First-principles data

Crystal; Symmetry; Case; Theory; Formation energy [eV]
tetragonal Hf2Ge; I4/mcm; neutral Ge monovacancy, biaxially strained by -2% in the (001) plane, supercell of 24 atoms, germanium-rich; PBE; 2.91
trigonal NbWS3Se; P3m1; neutral W antisite on the Se site, 24-atom cell, chemical potentials of the pure elements; rev-vdW-DF2; 4.55